Q: What does rev-vdW-DF2 give for clean TiC(100) with adsorbed SiH₄ (0.82 intact molecules per nm²) (remark: at best metastable, as a reacted form is lower in r2SCAN+rVV10)?
A: The shortest bond from adsorbate Si to surface C is 1.86 angstrom.